DFT results

r2SCAN+rVV10 predicts that the reaction C2H4(g) → C2H4* (addition to dangling bonds; one C atom bonds to each site) at the two atoms of one dimer (bare Ge and bare Ge) on otherwise Cl-terminated Si(001)-(2×1) (2.36 nm² cell) has a distance between C and Ge at the transition state, the shorter of two bonds the reaction forms of 2.16 angstrom, a distance between C and Ge at the transition state, the longer of two bonds the reaction forms of 2.86 angstrom and a lower bound on ν_imag at the transition state of 150 cm^-1.